Calculated properties

C12H6O2S2 (#14) / r2SCAN+rVV10 / formation energy from the elements 0.0 eV per atom
La2PtAu3Ge4 (#115) / r²SCAN / NN Au–Ge separation 2.53 Å / NN Pt–Ge separation 2.59 Å / NN La–Pt separation 3.37 Å
Tb5Si3B (P63/mcm) / r²SCAN / interband ε_2 averaged over 800–2500 nm 25
Sc4C2S (#63) / r²SCAN / number of electrons per f.u. not assigned to any atom 0.10
Tl2BiW3O12 (R-3m) / r²SCAN / ħω_p 0.75 eV / root-mean-square Fermi velocity 1.40 ×10⁵ m/s / ρ·λ 135 ×10⁻¹⁶ Ω m² / lowest Drude plasma frequency 0.64 eV / largest intraband plasma frequency 0.80 eV / figure of merit ρλ along the optimal transport axis 121 ×10⁻¹⁶ Ω m²
Ba3YB9O18 (#176) / r²SCAN / electron effective mass 0.56 m0
PdVTe6 (#2) / r2SCAN+rVV10 / DOS(E_F) (with SOC) 0.42 per eV per atom
Ta4NbRu3 (#123) / r²SCAN / DOS at the Fermi level 0.52 per eV per atom
La6Pd13Zn4 (#229) / r²SCAN / NN Pd–Zn separation 2.66 Å / NN La–Pd separation 2.96 Å
Y3Ag3SnS8 (#166) / HSE06 / theoretical bandgap energy 1.1 eV
Tl3PbCd2F9 (#164) / r²SCAN / theoretical bandgap energy 3.5 eV
La2CoInSn (#123) / r²SCAN / imaginary part of the dielectric constant due to interband transitions at 0.5 eV 40 / imaginary part of the dielectric constant due to interband transitions at 0.75 eV 37 / imaginary part of the dielectric constant due to interband transitions at 1 eV 43 / imaginary part of the dielectric constant due to interband transitions at 1.25 eV 35 / imaginary part of the dielectric constant due to interband transitions at 1.5 eV 21 / imaginary part of the dielectric constant due to interband transitions at 2 eV 17
Ni2Cu7Zn3 (#139) / r²SCAN / ħω_p 6.70 eV / root-mean-square Fermi velocity 7.36 ×10⁵ m/s / ρ·λ 8.51 ×10⁻¹⁶ Ω m² / lowest Drude plasma frequency 6.29 eV / largest intraband plasma frequency 6.89 eV / figure of merit ρλ along the optimal transport axis 8.23 ×10⁻¹⁶ Ω m²
MoRu3 (#187) / r²SCAN / imaginary part of the dielectric constant due to interband transitions at 0.5 eV 121 / imaginary part of the dielectric constant due to interband transitions at 0.75 eV 70 / imaginary part of the dielectric constant due to interband transitions at 1 eV 47 / imaginary part of the dielectric constant due to interband transitions at 1.25 eV 48 / imaginary part of the dielectric constant due to interband transitions at 1.5 eV 51 / imaginary part of the dielectric constant due to interband transitions at 2 eV 43
Li4Au3F12 (#204) / HSE06 / maximum absolute local magnetic moment on Au (atomic-sphere integration) 0.20 Bohr magnetons
KAg2SbS3 (#2) / r²SCAN / elastic modulus c44 10.4 GPa / elastic modulus c55 14.3 GPa / elastic modulus c66 10.8 GPa / elastic modulus c14 0.6 GPa / elastic modulus c15 -3.9 GPa / elastic modulus c16 -6.8 GPa